Computed values

[r²SCAN+rVV10] SrNi₃O₆ (C2/m): calculated density = 4.96 g/cm^3, E_hull (compound itself excluded from the hull) = 18 meV/atom, E_coh = 4.93 eV per atom